Computed values

r2SCAN+D3(BJ)-ATM run on monoclinic Sr2ZrSnO6 (P2_1/c), (0 1 0) surface plane, film 8.7 angstroms in thickness finished: γ_surf = 1.55 J/m^2
r²SCAN run on rhombohedral Ti2RhC (R-3m), (11-20) surface plane, film 7.4 angstroms in thickness finished: γ_surf = 2.46 J/m^2